First-principles data

1. AlNi7 [I4/mmm]: EAM (force field) volume 11.0 Å³/atom
2. Au4Ag2Sn3 [C2/m]: DFT-PBEsol volume 19.7 Å³/atom